Simulation summary

When KNaCl2 (I41/amd) is calculated with r2SCAN+rVV10, the static dielectric constant κ is 8.2.